Calculated properties

## B- and P-doped silica glass with B:P:Si = 3:2:14 (simulated as Si28B6P4O75), reaction B-O + NH3 → B-NH2 + H-O of one molecule with one B-O bond, at one 1.37 Å bond picked for a low transition state, with the attacked B bonded to 3 O, and the leaving O to 1 B and 1 Si at an angle of 144° to the bond, at the transition state
r2SCAN+rVV10 results
remark: the glass is a bond-switching model; other bonds change too; the highest of 3 saddles
separation between the B under attack and the departing O: 2.25 angstrom
B(attacked)–N(molecule) distance: 1.56 angstrom
N(molecule)–H(transferred) distance: 1.03 angstrom
leaving O–transferred H separation: 2.15 angstrom

## borosilicate glass with four B to 15 Si (modelled as Si30B8O72), reaction B-O + NH3 → B-NH2 + H-O of one molecule with one B-O bond, at one 1.36 Å bond picked as typical, with the attacked B bonded to 3 O, and the leaving O to 1 B and 1 Si at an angle of 143° to the bond, in the product
r2SCAN+rVV10 results
remark: the glass is a bond-switching model
separation between the B under attack and the departing O: 2.55 angstrom
B(attacked)–N(molecule) distance: 1.42 angstrom
N(molecule)–H(transferred) distance: 1.93 angstrom
leaving O–transferred H separation: 0.98 angstrom